Simulation summary

formula & symmetry & measured & method & bulk modulus [GPa] \\
\hline
tetragonal Y-Pd-Cd compound Y$_3$PdCd$_2$ & P4/mmm & - & PBEsol & 73 \\
rhombohedral Li$_2$NaPBr$_6$ & R$\bar{3}$ & - & PBEsol & 15 \\
rhombohedral ordered Sn$_{0.1}$Si$_{0.4}$Ge$_{0.5}$ & R3m & - & PET-MAD-S 1.6 (machine-learned potential) & 72 \\
tetragonal Hf-Zn-In compound Hf$_3$Zn$_2$In & P4/mmm & - & PBEsol & 115 \\
rhombohedral cadmium indium hafnium oxide (CdIn$_2$HfO$_6$) & R3 & - & PBEsol & 161 \\
YSc2Al6 & P6/mmm & - & MACE-MPA-0 (machine-learned potential) & 76 \\
orthorhombic Mg-Sc-In-Zn compound MgScInZn & Pmmm & - & PBEsol & 67 \\
SrGeF6 & R-3 & - & HSE06 & 6 \\
orthorhombic Ca-Ag-Al compound Ca$_3$Ag$_2$Al & Cmmm & - & PET-MAD-S 1.6 (machine-learned potential) & 42 \\
tetragonal Y-Cu-Zn-Al compound YCuZnAl$_2$ & I4mm & - & MACE-MPA-0 (machine-learned potential) & 87 \\
tetragonal Fe-Ni-Pt compound Fe$_2$Ni$_3$Pt & P4/mmm & - & r²SCAN & 206 \\
YAgCuIn & F-43m & - & PBEsol & 94 \\
Ti2IrAl3 & R-3m & - & SevenNet-0 (machine-learned potential) & 138 \\
tetragonal Ir-Zn compound Ir$_3$Zn & P4/mmm & - & SevenNet-l3i5 (machine-learned potential) & 188 \\
monoclinic titanium vanadium carbide (Ti$_2$V$_3$C$_4$) & C2/m & - & PET-OMAD-S (machine-learned potential) & 226 \\
hexagonal Nb-Co-Mg compound Nb$_3$Co$_2$Mg$_3$ & P$\bar{6}$2m & - & PBEsol & 130 \\
Cu3AsTe4 & I-42m & - & PET-OMat-S (machine-learned potential) & 53 \\
tetragonal Zr-Pd-Ag compound ZrPd$_2$Ag & I4/mmm & - & EAM (force field) & 144 \\
trigonal Ce$_2$N$_2$S & P$\bar{3}$m1 & - & PET-OMat-S (machine-learned potential) & 110 \\
cubic Hf$_4$CF$_3$ & Pm$\bar{3}$m & - & SevenNet-l3i5 (machine-learned potential) & 171 \\
TiPd2Sb & P4/mmm & - & PET-OMAD-S (machine-learned potential) & 153 \\
rhombohedral SrBaKO$_6$I & R3 & - & MACE-MPA-0 (machine-learned potential) & 43 \\
orthorhombic barium oxide (BaO$_2$) & Cmcm & BaO2 (I4/mmm): bulk modulus 105 GPa & PBEsol & 32 \\
tetragonal Ir$_2$CaSiGe & I4mm & - & SevenNet-l3i5 (machine-learned potential) & 124 \\